We ran DFT-r2SCAN on an O atom (bonded to 1 In, 1 Ga and 1 Zn; 3.02 Å from the defect) at interstitial H (charge -1; as a hydroxyl; nearest metals Ga at 2.3 Å, Zn at 2.4 Å, Zn at 2.7 Å, Ga at 2.8 Å and In at 2.9 Å) in low-density amorphous structure of InGaZnO4 at 5.53 grams per cubic centimetre (remark: such values missed their lab check; a learned potential made the glass; metals trap two of the electrons, and in HSE06 such forms are almost never as stable as charge +1) and found that its quadrupole coupling C_Q of ¹⁷O is -5.65 MHz and its field-gradient asymmetry η is 0.60.
We ran DFT-r2SCAN on an O atom (bonded to 1 In and 2 Ga; 3.15 Å from the defect) at an O vacancy (charge +2; the missing O was bonded to 2 In, 1 Ga and 1 Zn; nearest metals In at 2.1 Å, In at 2.3 Å, Ga at 2.4 Å, Zn at 2.9 Å and Ga at 3.3 Å) in amorphous In-Ga-Zn oxide (In:Ga:Zn = 3:1:2) (remark: such values missed their lab check; a learned potential made the glass; includes a lasting rearrangement of the glass) and found that its quadrupole coupling C_Q of ¹⁷O is 4.62 MHz and its field-gradient asymmetry η is 0.56.
When an O atom (bonded to 2 In and 2 Zn at 1.92 to 2.61 Å) in a-InGaZnO (In:Ga:Zn = 5:1:3) (non-defective cell, melt-quench realization 3) is calculated with r²SCAN with semicore states (remark: such values missed their lab check; a learned potential made the glass), the quadrupole coupling C_Q of ¹⁷O is 1.96 MHz.
We ran LAK on r²SCAN geometries on an O atom (bonded to 4 Zn at 1.91 to 2.01 Å) in amorphous In-Ga-Zn oxide (In:Ga:Zn = 1:3:2) (defect-free, quenched sample 5) (remark: such values missed their lab check; a learned potential made the glass) and found that its quadrupole coupling C_Q of ¹⁷O is 1.74 MHz.
We ran HSE06 on r²SCAN geometries on an O atom (bonded to 2 In and 1 Zn at 1.91 to 2.09 Å) in a-InGaZnO (In:Ga:Zn = 2:1:1) (non-defective cell, melt-quench realization 7) (remark: such values missed their lab check; a learned potential made the glass) and found that its quadrupole coupling C_Q of ¹⁷O is 4.65 MHz.